GGA-PBEsol run on Mo3Ir2Cu3 (space group Amm2) finished: volumetric mass density = 13.00 g cm⁻³, average nearest-neighbour interatomic distance = 2.578 Å, lattice constant a = 4.319 Å, b lattice parameter = 5.326 Å, unit-cell edge length c = 9.584 Å, mean bond length between the Ir site and its 12 nearest neighbours = 2.694 Å
HSE run on BaGa2Te4 (space group #66) finished: volumetric mass density = 5.191 g cm⁻³, average nearest-neighbour interatomic distance = 2.770 Å, lattice constant a = 6.786 Å, b lattice parameter = 12.15 Å, unit-cell edge length c = 12.22 Å, mean bond length between the Ba site and its 8 nearest neighbours = 3.615 Å
r²SCAN run on ZrHfCN (space group I-4m2) finished: volumetric mass density = 9.975 g cm⁻³, average nearest-neighbour interatomic distance = 2.295 Å, lattice constant a = 4.610 Å, unit-cell edge length c = 9.264 Å, mean bond length between the Zr site and its 6 nearest neighbours = 2.309 Å
r²SCAN run on SrAgSCl (space group P4/nmm) finished: volumetric mass density = 4.734 g cm⁻³, average nearest-neighbour interatomic distance = 2.797 Å, lattice constant a = 4.440 Å, unit-cell edge length c = 9.357 Å, mean bond length between the S site and its 4 nearest neighbours = 2.701 Å
r²SCAN run on RuW3CN3 (space group #187) finished: volumetric mass density = 14.44 g cm⁻³, average nearest-neighbour interatomic distance = 2.171 Å, lattice constant a = 5.729 Å, unit-cell edge length c = 2.859 Å, mean bond length between the Ru site and its 6 nearest neighbours = 2.231 Å
r²SCAN run on ordered MgSe0.5S0.5 (space group #115), superlattice with a 1 + 1 repeat finished: volumetric mass density = 2.725 g cm⁻³, average nearest-neighbour interatomic distance = 2.488 Å, lattice constant a = 4.100 Å, unit-cell edge length c = 5.787 Å, average distance from Se to its 4 nearest neighbors = 2.552 Å, average distance from S to its 4 nearest neighbors = 2.467 Å
r²SCAN run on MgHg3S2Te2 (space group R3m) finished: volumetric mass density = 6.507 g cm⁻³, average nearest-neighbour interatomic distance = 2.644 Å, lattice constant a = 4.401 Å, unit-cell edge length c = 43.14 Å, mean bond length between the Mg site and its 4 nearest neighbours = 2.753 Å
r²SCAN run on Zr4C3N (space group #123) finished: volumetric mass density = 6.715 g cm⁻³, average nearest-neighbour interatomic distance = 2.323 Å, lattice constant a = 3.309 Å, unit-cell edge length c = 9.374 Å, mean bond length between the Zr site and its 6 nearest neighbours = 2.341 Å
r²SCAN run on ordered Rb0.5Na0.5TlBr0.5Cl1.5 (space group #6) finished: volumetric mass density = 4.435 g cm⁻³, average nearest-neighbour interatomic distance = 2.994 Å, lattice constant a = 7.939 Å, b lattice parameter = 4.404 Å, unit-cell edge length c = 8.043 Å, angle β between the conventional lattice vectors a and c = 110.5 deg
r²SCAN run on Mo2IrRu5Al4 (space group #139) finished: volumetric mass density = 10.05 g cm⁻³, average nearest-neighbour interatomic distance = 2.599 Å, lattice constant a = 4.225 Å, unit-cell edge length c = 18.46 Å, average distance from Ir to its 13 nearest neighbors = 2.733 Å, average distance from Ru to its 13 nearest neighbors = 2.764 Å
r²SCAN run on Ti6Nb2MoNi3 (space group #65) finished: volumetric mass density = 6.845 g cm⁻³, average nearest-neighbour interatomic distance = 2.656 Å, lattice constant a = 4.407 Å, b lattice parameter = 13.25 Å, unit-cell edge length c = 6.192 Å, average distance from Nb to its 14 nearest neighbors = 2.899 Å
r²SCAN run on Y4Zr3ScP4 (space group C2/m) finished: volumetric mass density = 5.298 g cm⁻³, average nearest-neighbour interatomic distance = 2.870 Å, lattice constant a = 5.683 Å, b lattice parameter = 15.51 Å, unit-cell edge length c = 5.678 Å, angle β between the conventional lattice vectors a and c = 90.31 deg
r²SCAN run on In5Ga2Sb3As4 (space group #160) finished: volumetric mass density = 5.520 g cm⁻³, average nearest-neighbour interatomic distance = 2.634 Å, lattice constant a = 4.371 Å, unit-cell edge length c = 75.19 Å, mean bond length between the Sb site and its 4 nearest neighbours = 2.739 Å
r²SCAN run on YIn5Bi2O14 (space group C2/m) finished: volumetric mass density = 7.614 g cm⁻³, average nearest-neighbour interatomic distance = 2.122 Å, lattice constant a = 10.38 Å, b lattice parameter = 7.283 Å, unit-cell edge length c = 7.529 Å, angle β between the conventional lattice vectors a and c = 91.19 deg
r²SCAN run on ordered Au4Sn0.5Si0.5 (space group #111) finished: volumetric mass density = 14.52 g cm⁻³, average nearest-neighbour interatomic distance = 2.531 Å, lattice constant a = 5.989 Å, unit-cell edge length c = 5.493 Å, average distance from Si to its 8 nearest neighbors = 2.513 Å, average distance from Sn to its 8 nearest neighbors = 2.723 Å
r²SCAN run on MgGeAsP (space group #24) finished: volumetric mass density = 3.613 g cm⁻³, average nearest-neighbour interatomic distance = 2.418 Å, lattice constant a = 5.819 Å, b lattice parameter = 5.899 Å, unit-cell edge length c = 10.86 Å, average distance from P to its 4 nearest neighbors = 2.450 Å